Computed values

Within r2SCAN, Li3Rh2Al4 in P-3m1 is found to have a permittivity at 633 nm (ε1) of -9.0 and a permittivity at 633 nm (ε2) of 7.8.
Rb₃Pm₃ThSe₈ in No. 166 was studied in r2SCAN+rVV10, where its electron density of states mass equals 0.64 m_e, its effective density of conduction states at 300 K equals 1.3e+19 per cm³, its distance to the next conduction band equals 0.15 eV, its hole mass equals 0.99 m_e, its hole density of states mass equals 2.1 m_e and its effective density of valence states at 300 K equals 7.5e+19 per cm³.
Within r2SCAN, YSc₂Ru in No. 71 is found to have an energy of formation of -0.30 eV per atom.
C6H8B2O4 in P-1 was studied in r2SCAN+rVV10 shifted to the HSE06 gap, where its refractive index at long wavelengths equals 1.76, its electronic permittivity equals 3.11, its refractive index at 589 nm equals 1.81, its birefringence at long wavelengths equals 0.389, its birefringence at 589 nm equals 0.442 and its Abbe number equals 21.
Within r2SCAN, LaAgGa in No. 12 is found to have a width of hyperbolic range of 0.00 eV and a mean interband ε2 from 800 to 2500 nm of 29.
Within r2SCAN, La₄Ni₃Ga in No. 25 is found to have an absorption of a small sphere in water (400 to 700 nm) of 16 μm²/μm³ and an absorption of a small sphere in water (700 to 1350 nm) of 5.1 μm²/μm³.
Within HSE06, SrPdTeO6 in P312 is found to have a theoretical least direct gap of 3.46 eV, a theoretical band gap with spin-orbit coupling of 3.38 eV and a theoretical least direct gap with spin-orbit coupling of 3.41 eV.
CrMn₄Ga in No. 12 was studied in r2SCAN, where its elastic constant (C46) equals 0.0 GPa.
MgWPt₆ in No. 123 was studied in r2SCAN, where its bulk modulus equals 241 GPa.
C₉H₆N₃O₇Tb in No. 2 was studied in r2SCAN+rVV10 shifted to the HSE06 gap (remark: 4f levels left out), where its onset of direct absorption at 1 per μm equals 3.27 eV, its theoretical onset above band gap equals 0.02 eV, its onset of direct absorption at 10 per μm equals 3.40 eV, its direct absorption at 589 nm equals 0.00 per μm and its efficiency of an ideal solar cell 0.5 μm thick by direct absorption equals 2.4 %.
CsSmO₂ in No. 194 was studied in r2SCAN shifted to the HSE06 gap (remark: 4f levels left out), where its onset of direct absorption at 1 per μm equals 4.42 eV, its theoretical onset above band gap equals 0.19 eV, its onset of direct absorption at 10 per μm equals 5.42 eV, its direct absorption at 589 nm equals 0.00 per μm and its efficiency of an ideal solar cell 0.5 μm thick by direct absorption equals 0.0 %.
Within r2SCAN, Hf₄SnC₂S in No. 187 is found to have a colour CIELAB (L*) of 75, a colour CIELAB (a*) of 4, a colour CIELAB (b*) of 4 and a colour CIELAB (C*) of 6.
Sc4Ni3Ga16 in P4/mmm was studied in r2SCAN, where its interband ε2 (0.5 eV) equals 48, its interband ε2 (0.75 eV) equals 45, its interband ε2 (1 eV) equals 41, its interband ε2 (1.25 eV) equals 41, its interband ε2 (1.5 eV) equals 39 and its interband ε2 (2 eV) equals 29.
Within r2SCAN+rVV10, UCl₃·6H₂O in No. 13 is found to have an energy of formation of -1.32 eV per atom.
Ca2AuGe3 in Fmmm was studied in r2SCAN, where its resistivity times mean free path along worst axis equals 104 ×10⁻¹⁶ Ω m².
Within r2SCAN+rVV10, YIrBi in F-43m is found to have an energy of formation of -0.70 eV per atom.
Sc₄Zr₅ in No. 139 was studied in r2SCAN, where its states at the Fermi level per eV per atom of its element (Sc 3d) equals 0.82 and its states at the Fermi level per eV per atom of its element (Zr 4d) equals 1.36.
Ra2PuAmO6 in Fm-3m was studied in r2SCAN shifted to the HSE06 gap, where its efficiency of an ideal solar cell 0.5 μm thick by direct absorption equals 27.0 %.
Within r2SCAN+U, CaMn₇O₁₂ in No. 204 is found to have a reflectance (450 nm) of 14 %, a reflectance (550 nm) of 14 %, a reflectance (633 nm) of 14 % and a reflectance (650 nm) of 15 %.
Mg8Cu2In in C2/m was studied in r2SCAN, where its quadrupole coupling size (In) equals 56.1 MHz and its highest NQR line (In) equals 8.77 MHz.
Within r2SCAN, CoIrGaAl in No. 216 is found to have an energy of formation of -0.58 eV per atom.
NiSc2N2 in I4/mmm was studied in r2SCAN, where its plasma frequency equals 2.45 eV, its rms Fermi velocity equals 4.26 ×10⁵ m/s, its resistivity times mean free path equals 36.8 ×10⁻¹⁶ Ω m², its lowest plasma frequency equals 1.59 eV, its highest plasma frequency equals 2.78 eV and its resistivity times mean free path along best axis equals 29.3 ×10⁻¹⁶ Ω m².
CsKNp₂O₇ in No. 123 was studied in r2SCAN+U, where its sizes of spin moments (with spin-orbit coupling, Np) equals 0.93 μB.
Within r2SCAN, HfPdCuSi2 in I-4m2 is found to have a mean Bader basin volume (Hf) of 14.3 Å³, a mean Bader basin volume (Pd) of 17.6 Å³, a mean Bader basin volume (Cu) of 12.0 Å³ and a mean Bader basin volume (Si) of 15.0 Å³.
Li(NH3)At in P21 was studied in r2SCAN+rVV10, where its energy above hull equals 0.0 meV/atom, its density equals 3.83 g/cm³ and its formation energy with spin-orbit coupling equals -0.647 eV/atom.
C7H7ClN2S in P-1 was studied in r2SCAN+rVV10, where its mean electron mass equals 5.30 electron masses.
Within r2SCAN, Ti₃Au₂Ga₃ in No. 71 is found to have a resistivity times mean free path along worst axis of 25.6 ×10⁻¹⁶ Ω m².
PrMoO₄ in No. 15 was studied in r2SCAN+U, where its volume equals 13.5 Å³ per atom.
kojonenite (Pd₇SnTe₂) was studied in r2SCAN, where its states at Fermi level with spin-orbit coupling equals 0.46 per eV per atom.
Within r2SCAN, Nb₄Ru₅In in No. 123 is found to have a permittivity at 633 nm (ε1) of 18 and a permittivity at 633 nm (ε2) of 29.
Li₂Tl₂NpTe₄ in No. 12 was studied in r2SCAN+rVV10, where its mean Bader basin volume (Li) equals 3.9 Å³, its mean Bader basin volume (Tl) equals 32.6 Å³, its mean Bader basin volume (Np) equals 22.4 Å³ and its mean Bader basin volume (Te) equals 45.3 Å³.
Within r2SCAN, CaNiZn in No. 62 is found to have a mean Bader basin volume (Ca) of 13.8 Å³, a mean Bader basin volume (Ni) of 21.0 Å³ and a mean Bader basin volume (Zn) of 19.7 Å³.